- CuPtLa2Ge2 [P-6m2]: HISS+SOC volume per atom 23 A^3/atom
- AlRh2Li [Fm-3m]: DFT-HSE06 volume per atom 13 A^3/atom